Computed values

| Crystal | Case | Method | Remark | Result |
|---|---|---|---|---|
| clean Pt(111) | C atom (in C8H10O2Ru; bonded to O and Ru, and to Pt of the surface; one of 2 alike) of the adsorbed product of the step Ru(dmbd)(CO)3 → Ru(dmbd)(CO)2* + CO* (dmbd = 2,3-dimethylbutadiene), surface coverage 0.94 nm⁻² | PBEsol ΔSCF on r2SCAN+rVV10 geometries | its lab check passed, but had no case like this; the program warned about the relaxation's electronic state; the product may have lower forms | binding energy of the C 1s photoemission line (zero at the Fermi level, calibrated using one measured line) 285.89 eV |
| (2×2)-O/Ru(0001) (0.25 ML, hcp hollow) | C atom (bonded to H and 2 N; C-N 1.34 Å) of intact adsorbed 1,2,4-triazole, surface coverage 0.99 nm⁻² | r2SCAN ΔSCF on r2SCAN+rVV10 geometries | its lab check passed, but had no case like this | binding energy of the C 1s photoemission line (zero at the Fermi level, calibrated using one measured line) 285.56 eV |
| silanol-terminated SiO<sub>2</sub> (α-cristobalite, (101) face) with 4.9 single ≡Si–OH sites per nm² | C atom (in C7H9O2Si; bonded to 2 C and Si) of the adsorbed product of the step O-SiPh(OMe)2* + H2O → O-SiPh(OH)(OMe)* + MeOH (earlier: SiPh(OMe)3 binds at O-H and loses OMe as MeOH), surface coverage 0.61 nm⁻² | HSE06 ΔSCF on r2SCAN+rVV10 geometries | its lab check passed, but had no case like this; the product may have lower forms | C 1s BE (vs. E<sub>vac</sub> of the adsorbate-free surface, one-point calibration to experiment) 289.80 eV |
| clean Al(111) | C atom (bonded to 3 H and O) of intact adsorbed MeOH, surface coverage 0.91 nm⁻² | RPBE ΔSCF on r2SCAN+rVV10 geometries | its lab check passed, but had no case like this | binding energy of the C 1s photoemission line (zero at the Fermi level, calibrated using one measured line) 287.06 eV |
| hydroxylated (-111) surface of monoclinic HfO<sub>2</sub> with 2.3 terminal and 2.3 bridging OH groups per nm² | C atom (in C5H7O2; bonded to 3 H and C; one of 2 alike) of reacted acetylacetone (enol) (split into C5H7O2 (on Hf) and H (on O)), surface coverage 0.76 nm⁻² | r2SCAN ΔSCF on r2SCAN+rVV10 geometries | its lab check passed, but had no case like this; other products may be lower | C 1s BE (vs. E<sub>vac</sub> of the adsorbate-free surface, one-point calibration to experiment) 290.36 eV |
| α-Al<sub>2</sub>O<sub>3</sub> (0001) (hydroxylated, bridging OH: 15.3 nm⁻²) | C atom (bonded to 3 H and Ga; one of 3 alike) of intact adsorbed GaMe3, surface coverage 0.73 nm⁻² | r2SCAN ΔSCF on r2SCAN+rVV10 geometries | its lab check passed, but had no case like this | C 1s BE (vs. E<sub>vac</sub> of the adsorbate-free surface, one-point calibration to experiment) 288.00 eV |
| O-covered Ir(111) (0.25 ML, fcc sites, 2×2) | C atom (in CH3; bonded to 3 H, and to Ir of the surface) of reacted ZnMe2 (split into CH3Zn (on Ir) and CH3 (on Ir)), surface coverage 0.98 nm⁻² | PBEsol ΔSCF on r2SCAN+rVV10 geometries | its lab check passed, but had no case like this; other products may be lower | binding energy of the C 1s photoemission line (zero at the Fermi level, calibrated using one measured line) 282.60 eV |
| (0001) face of beta-Si<sub>3</sub>N<sub>4</sub> bearing 6.0 NH<sub>2</sub> and 6.0 NH species per square nanometre | C atom (in C4H10AlO; bonded to H, O and 2 C) of the adsorbed product of the step N-H* + AlMe2(OiPr) → N-AlMe(OiPr)* + CH4, surface coverage 0.67 nm⁻² | PBEsol ΔSCF on r2SCAN+rVV10 geometries | its lab check passed, but had no case like this; the product may have lower forms | C 1s BE (vs. E<sub>vac</sub> of the adsorbate-free surface, one-point calibration to experiment) 290.25 eV |
| OH/H-terminated Si(100)-(2×1) (one of each per dimer, all OH on the same side of the dimer row) | C atom (in C3H7O; bonded to H, O and 2 C) of reacted acetone (turned into C3H7O (with H from the slab, on Si)), surface coverage 0.85 nm⁻² | r2SCAN ΔSCF on r2SCAN+rVV10 geometries | other products may be lower | C 1s BE (vs. E<sub>vac</sub> of the adsorbate-free surface, one-point calibration to experiment) 290.64 eV |
| bare RuAl(110) | C atom (bonded to H and 2 C, and to 2 Ru of the surface) of intact adsorbed Ru(EtCp)2, coverage 1.00 per nm² | PBEsol ΔSCF on r2SCAN+rVV10 geometries | its lab check passed, but had no case like this; partly dissociated, with a bond stretched by over 18%; at best metastable, as a reacted form is lower | binding energy of the C 1s photoemission line (zero at the Fermi level, calibrated using one measured line) 284.75 eV |